Mo₂C(110) (ζ-Fe2N type) with a Ga(010) overlayer by r2SCAN+rVV10 -> interfacial distance 1.14 angstrom
Al₂O₃(0001) (corundum structure) with a CoAl(110) overlayer by r2SCAN+rVV10 -> interfacial distance 1.98 angstrom